First-principles data

crystal, space group, system, functional, remark, result
ordered W0.5Mo0.5Se2, -, "2D sheet, +1.5% uniaxial strain in its plane, at right angles to a shortest lattice vector", MACE-MPA-0 (machine-learned potential), -, E_strain 2.356 meV atom⁻¹; uniaxial membrane stress (negative in compression) 1.558 N/m
In3GaPAs3, Pm, -, PBE, -, ΔE_f -0.25 eV per atom
Na5AgTe3, P-62m, -, PET-OMat-S (machine-learned potential), without LO-TO splitting, highest optical phonon frequency at Γ 192 cm⁻¹
corundum-type In2O3, R-3c, -, r²SCAN, -, ΔE relative to Ia-3 21.28 meV atom⁻¹